Simulation summary

Calculations on the cesium lanthanum magnesium bromide CsLaMgBr6 (space group P-31c, #163) with r2SCAN+rVV10 shifted to the HSE06 gap yield an onset of direct absorption at 1 per μm of 5.57 eV, a calculated onset above band gap of 0.03 eV, an onset of direct absorption at 10 per μm of 5.65 eV, a direct absorption at 589 nm of 0.00 per μm and an efficiency of an ideal solar cell 0.5 μm thick by direct absorption of 0.0 %. With r2SCAN+rVV10 shifted to the HSE06 gap, we obtain for thiourea (CH4N2S) (space group Pnma, #62) an onset of direct absorption at 1 per μm of 4.46 eV, a calculated onset above band gap of 0.03 eV, an onset of direct absorption at 10 per μm of 4.66 eV, a direct absorption at 589 nm of 0.00 per μm and an efficiency of an ideal solar cell 0.5 μm thick by direct absorption of 0.0 %. With r2SCAN+U shifted to the HSE06 gap, we obtain for NiTcF6 (space group R-3) an onset of direct absorption at 1 per μm of 5.11 eV, a calculated onset above band gap of 0.89 eV, an onset of direct absorption at 10 per μm of 5.99 eV, a direct absorption at 589 nm of 0.00 per μm and an efficiency of an ideal solar cell 0.5 μm thick by direct absorption of 0.0 %. Calculations on C14H4N2O8Zn2 (space group P4_2/mnm, #136) with r2SCAN+rVV10 shifted to the HSE06 gap yield an onset of direct absorption at 1 per μm of 4.53 eV, a calculated onset above band gap of 0.51 eV, an onset of direct absorption at 10 per μm of 4.59 eV, a direct absorption at 589 nm of 0.00 per μm and an efficiency of an ideal solar cell 0.5 μm thick by direct absorption of 0.0 %.